Calculated properties

Formula; Symmetry; Case; Method; Remark; Result
transition state of the gas-phase silylation Ir(cod)Cp + SiH4 → Ir(SiH3)(cod) + CpH; -; "singlet path, step 2 of 2; cod: 1,5-cyclooctadiene"; ωB97X-D3(BJ); -; "scissile Ir–C bond distance 2.09 Å; Mayer bond order of the reaction's scissile Ir–C bond 1.62; scissile H–Si bond distance 2.56 Å; Mayer bond order of the reaction's scissile H–Si bond 0.10; r_Ir–Si (bond formed during the reaction) 2.40 Å; bond order (Mayer) of the Ir–Si bond formed on going from reactants to products 0.82"
zinc blende AlN with Ga on 8.33% of the cation sites and Lu on 8.33% of the cation sites; -; stress-free, one quasi-random Al40Ga4Lu4N48 cell; DFT (r2SCAN); not checked against measurements; energy relative to the wurtzite phase 51.7 meV per formula unit
the gas-phase dissociative ionization e⁻ + CoCp(NMe3) → CoCp + NMe3⁺ + 2 e⁻; -; -; PBE0-D3(BJ)//ωB97X-D3(BJ); not checked against measurements; thermodynamic threshold (T = 0 K) 8.93 eV
β-Si3N4(0001) with 6.0 × 10¹⁴ F/cm² and 6.0 × 10¹⁴ NH/cm²; -; "etch step (*N)2SiF2 + HCl(g) → (*N)SiClF2 + *NH (HCl breaking the Si-N back bond; once the site has reacted with 1 HF; the site also has a dative bond to *NH2), simulation box with 1.50 nm² in-plane area"; transition-state theory on HSE06-D3(BJ)//r2SCAN+rVV10 with a ωB97M-V cluster correction; r2SCAN+rVV10 missed its lab check on barriers; "base-10 logarithm of the reaction rate in s⁻¹ per unoccupied site, starting from the gaseous reactant at 1 Torr and 25 °C -33.1; base-10 logarithm of the reaction rate in s⁻¹ per unoccupied site, starting from the gaseous reactant at 1 Torr and 250 °C -18.1; base-10 logarithm of the reaction rate in s⁻¹ per unoccupied site, starting from the gaseous reactant at 1 Torr and 600 °C -10.1; log base 10 of the per-second reaction rate constant of the adsorbed species at 25 °C -28.6; log base 10 of the per-second reaction rate constant of the adsorbed species at 250 °C -11.6; log base 10 of the per-second reaction rate constant of the adsorbed species at 600 °C -2.6"
Mo3Al; Pm-3n, No. 223; vacancy-mediated Ta diffusion, substitutional on the Mo site, paired with V_Mo; PBEsol on r2SCAN geometries; not checked against measurements; E_b(solute–vacancy), with E_b > 0 for attraction 0.18 eV
Ta-decorated Σ9 (221)[1-10] symmetric tilt grain boundary in fcc Rh; -; substitutional at Rh site, 2.31 solute atoms/nm²; DFT (r2SCAN); -; "nearest-neighbor Ta-Rh distance (shortest) 2.65 Å; Q_Bader of solute Ta 1.64 e; expansion normal to the boundary relative to the clean boundary 0.04 Å"
amorphous In-Zn mixed oxide with a molar In-to-Zn ratio of 1:1; -; "Zn atom (bonded to 4 O; 3.83 Å from the defect) at interstitial H (charge -1; as a hydroxyl; nearest metals Zn at 2.6 Å, Zn at 2.6 Å, In at 2.7 Å, In at 2.7 Å and Zn at 3.0 Å)"; LAK on r2SCAN geometries; "such values missed their lab check; a learned potential made the glass; it may ionize in a larger cell; metals trap two of the electrons, and in HSE06 such forms are almost never as stable as charge +1; includes a lasting rearrangement of the glass"; C_Q(⁶⁷Zn) -17.7 MHz
OH(a) → H(a) + O(a) dissociation step on the Al/Ru-terminated RuAl(110) facet; -; -; optB88-vdW//rev-vdW-DF2; not checked against measurements; ΔE_rxn (species adsorbed separately) -0.59 eV
diamond cubic Si; Fd-3m, No. 227; Te at a substitutional site adjacent to Ge at a substitutional site (Te_Si–Ge_Si), M_tot = 0 μ_B at q = +2, M_tot = 1 μ_B at q = +1; DD-r2SCAN; such barriers missed their lab check, and real ones can be far lower; E_b (Marcus), electron capture, q = +2 1.58 eV
amorphous phase of In-Ga-Zn-O with 2:1:3 cation stoichiometry; -; "O atom (bonded to 1 In, 1 Ga and 2 Zn; 3.34 Å from the defect) at an O vacancy with two H 3.6 and 3.9 Å away (charge +2; as one H on metal and a hydroxyl; the missing O was bonded to 1 In and 3 Zn; the metals nearest to the vacant site are Zn at 1.7 Å, Zn at 2.2 Å, Zn at 2.2 Å, In at 2.5 Å and Zn at 3.0 Å)"; DFT (r2SCAN); "such values missed their lab check; a learned potential made the glass"; "C_Q (e²qQ/h) of ¹⁷O 4.13 MHz; η (EFG) 0.25"
clean Si0.5Ge0.5(100)-p(2×2) with buckled dimers; -; P atom (bonded to 3 H, and to Si of the surface) of intact adsorbed PH3, 0.82 nm⁻² coverage; r2SCAN+rVV10; one random arrangement of the alloy; "length of the shortest phosphorus–hydrogen bond 1.41 Å; max. P-H bond distance 1.42 Å; adsorbate–substrate bond distance d(P–Si) 2.29 Å; height along the surface normal, measured from the adsorbate-free slab's topmost heavy atom 1.3 Å"
(0001)-oriented hexagonal La2O3 with a hydroxylated surface carrying 10.0 OH sites per nm²; -; "surface O atom (bonded to 2 La, and to Zr of the adsorbate; 0.3 Å below the adsorbate-free surface's top heavy atom) beside the adsorbed product of the step O-H* + Zr(NMe2)4 → O-Zr(NMe2)3* + HNMe2, 0.83 nm⁻² coverage"; r2SCAN ΔSCF on r2SCAN+rVV10 geometries; "its lab check passed, but had no case like this; one of several forms of this termination; the surface is metastable, as it has a lower form; the substrate's O line converged slowly; the product may have lower forms; a little less sure, as it converged slowly"; "O 1s binding energy shift relative to the substrate peak 0.25 eV; final-state term of ΔE_B(O 1s) relative to the substrate peak 0.19 eV"
reaction CH3OH* → CH3* + OH* on Mo(110) precovered with 1.7 PhEt per nm²; -; 1.75 nm² cell, PhEt: ethylbenzene; rev-vdW-DF2; "this method missed its lab check on clean surfaces' barriers; the search may have missed a lower arrangement of the layer"; "E_TS − E_IS, with the adsorbed reactant as initial state 1.04 eV; transition-state energy relative to the separately adsorbed products 2.97 eV; apparent activation barrier, referenced to the gas-phase reactant 0.41 eV"
gaseous GeH2(CH2CH3)2; -; -; ωB97X-D3(BJ); -; magnitude of the dipole moment 0.77 D
Pt2Si; I4/mmm, No. 139; (011)[11-1] shear loading, all other σ_ij = 0; DFT (r2SCAN); past the peak, where the crystal may have given way; relative change in shear-plane spacing at 5.7% shear strain 0.0 %
an extra Mn atom in organosilicate glass (SiCOH) with two methyl groups to three Si; -; charge 0, mean over cells' lowest sites; DFT (r2SCAN); the glass is a bond-switching model; "Q_B(Mn) 1.20 e; total spin moment M_tot 5 μ_B"
atomic N adsorbed on GaAs(100)-(2×2), ending in As dimers with one H each; -; adsorbate density 0.78 nm^-2; ωB97M-V//r2SCAN+rVV10; "not checked against measurements; at best metastable, as a reacted form is lower in r2SCAN+rVV10; a bond of the surface opens"; "E_ads (negative for stable adsorption) -3.72 eV; binding energy relative to ½ N2 (negative = more stable than ½ N2) 1.29 eV"
ferroelectric orthorhombic HfO2; -; O vacancy adjacent to a substitutional Sc impurity at the Hf site (V_O–Sc_Hf), charge +2, spin 1/2, on the O site with 3 Hf at a mean 2.10 Å, about C1 symmetry, nucleus: Hf with 7 O at 2.09 to 2.20 Å, 2.15 Å from the atom with the most spin; DD-PBE0 on HSE06 geometries; the electron may be partly the host's own; site spin magnetisation (Voronoi-cell integration) -0.011 electrons
hydrogenated amorphous silicon, with 10% H (modelled as H12Si108); -; reaction Si-Si + HCl → Si-Cl + H-Si of one molecule with one Si-Si bond, at one 2.29 Å bond picked for a low transition state, with the attacked Si bonded to 4 Si, and the leaving Si to 4 Si at angles of 62°, 111° and 138° to the bond, at the transition state; r2SCAN+rVV10; "a learned potential made the glass; the attacked bond doesn't fully break"; "ν_imag (rest of the glass frozen) 812 cm^-1; distance d between the Si at the site of attack and the leaving Si 2.38 Å; distance of the molecule's chlorine atom from the attacked silicon atom 2.88 Å; distance between the Cl of the molecule and the transferred H 1.62 Å; r(leaving Si···transferred H) 1.94 Å"
Ir diffusing along the Rh(111)/TiN(111) CSL interface (Ti termination); -; commensurate 16:13 interface supercell, rotated 13.9°, TiN strained -0.4%/-0.4%; DFT (r2SCAN); "this method missed its lab check; an idealized interface; metastable, as the host can rebuild around the defect"; "activation enthalpy of diffusion in the [-101] direction, including any defect formation enthalpy 3.40 eV; activation enthalpy of diffusion in the [1-21] direction, including any defect formation enthalpy 3.40 eV; minimum activation energy over directions, referenced to bulk diffusion -0.67 eV; ΔQ + E_seg for the direction of lowest activation energy, with ΔQ = Q_gb − Q_bulk -0.73 eV"
F-terminated bixbyite In2O3(111) (3.4 F nm⁻²); -; ligand transfer F* + GaCl3 → Cl* + GaFCl2, which hands Cl to a top In atom (originally bonded to 3 O and 3 F), periodic surface cell, 1.78 nm² in area; HSE06-D3(BJ)//r2SCAN+rVV10; "not checked against measurements; the reagent may bind far more strongly at the surface's O"; ΔE_ads before reaction (negative if bound) -2.28 eV
bare Ir(111) surface; -; ordered monolayer of the thiol C11H24S (R-SH → RS* + ½ H2, R = undecyl), 3.93 molecules/nm², 1 per cell; optB88-vdW on rev-vdW-DF2 geometries; "this kind of calculation missed its lab check; such changes were mostly too negative; noisy by about 0.05 eV"; work function shift relative to the uncoated surface -1.91 eV
bond-cleaving attack of F⁻ in water on the Ta–N bond of TaO(OH)2-NHTaO(OH)2 (a model cluster for an oxidized Ta nitride surface); -; 3 additional explicit waters, etchant concentration 1 mol/L, via initial coordination of the entering group to the metal; PBE0-D3(BJ)/SMD//B3LYP-D4; "this method missed its lab check; the metal has fewer neighbors than in many solids, so may react far more easily than its film; the metal may hold too few waters; ωB97M-V's barriers on metals are below measured ones; forms with a further bridge, which can be much lower, were left out"; "largest free energy barrier at 25 °C measured from the reactants or any preceding minimum 36.2 kJ mol⁻¹; log10(k_Eyring/s⁻¹) per bond at 25 °C with 1 mol/L etchant 6.5"
β-SiC; -; substitutional Mo impurity at the Si site (Mo_Si), 3C polytype, charge +1, spin 1/2, about D2d symmetry, nucleus: Si with 4 C at 1.88 to 1.89 Å, 5.34 Å from the atom with the most spin, mean of 8 alike; r2SCAN on HSE06 geometries; -; site spin magnetisation (Voronoi-cell integration) 0.000 electrons
an O vacancy with added F near the interface of Si4O5N2 on Si(001); -; 0.6 Å into the Si from interface 2; TASK; "one site in one model; shallow levels aren't counted"; "energetically favored charge state with E_F at the VBM of silicon 1 e; equilibrium charge state at E_F = E_C in Si -1 e"
Sc_Rh in RhSi(011) (structure type MnP, Si termination, depth 0.5 Å); -; cell edges b₀ < a₀ < c₀, Sc sits off the site in the optimized structure; rev-vdW-DF2; this method missed its lab check on pure metals; "E_sub (Sc replacing Rh, solid Sc and Rh as references) 0.31 eV; segregation energy ΔE_seg referenced to a like site 3.3 Å beneath the surface (negative values favour this site) -0.50 eV"
wurtzite GaN; P63mc; Ag on Ga's site, charge +1, spin 3/2, about C3v symmetry, nucleus: Ag with 4 N at 2.14 Å, part of the defect and with the most spin; r2SCAN on HSE06 geometries; -; site spin magnetisation (Voronoi-cell integration) 0.552 electrons
W_Ga with added H near the a-SiO2/a-InGaZnO4 interface; -; within non-crystalline InGaZnO4, 0.3 Å from interface no. 1; TASK; "one site in one model; one charge is only metastable; the glass itself may hold the carrier; the passivant doesn't stay bonded at the defect; includes a wider rearrangement of the stack; its depth differs with its charge; not checked against measurements"; "ε(+2/+1) − E_VBM, a-InGaZnO4 2.98 eV; ε(+2/0) − E_VBM, a-InGaZnO4 2.68 eV"
CuAu-I ordered InGaAs2; P-4m2; Fe on Ga's site, an ordered alloy, in its lowest form at each charge; DD-r2SCAN; not checked against measurements; "P_min (q = -1, E_F at VBM), lowest principal value of the elastic dipole tensor P_ij (P > 0 for expansion) -0.5 eV; middle of the three eigenvalues of the elastic dipole P, charge state q = -1, Fermi level pinned at the VBM, P > 0 for expansion -0.5 eV; largest principal value of the elastic dipole tensor in charge state -1 with the Fermi level at the VBM (positive for lattice expansion) 0.3 eV"
gas-phase protolysis Rh(EtCp)(CO)2 + PH3 → Rh(PH2)(CO)2 + EtCpH; -; EtCpH: 1-ethylcyclopentadiene; ωB97M-V//ωB97X-D3(BJ); "this method missed its lab check on activation energies; the saddle lies below the separated products"; enthalpy of activation at 298 K (singlet pathway, from separated reactants) 98.9 kJ mol⁻¹
gas-phase e⁻ + Co(CO)(NO)(C5H5N) → [Co(CO)(NO)]⁺ + C5H5N + 2 e⁻; -; py: pyridine; B2GP-PLYP-D3(BJ)//ωB97X-D3(BJ); not checked against measurements; thermodynamic threshold (T = 0 K) 7.99 eV
wurtzite GaN with Lu on 33.3% of the cation sites; -; (0001) film at -2% biaxial strain, one quasi-random Ga32Lu16N48 cell, uniform polarization reversal through the layered hexagonal structure; DFT-PBEsol; not checked against measurements; "energy barrier to polarisation reversal, ΔE_b 424.0 meV per formula unit; energy of the switched state relative to the initial state, with the dopant sites unchanged 1.9 meV per formula unit; c-axis spontaneous polarization, half the polarization change on switching 121.6 μC/cm²"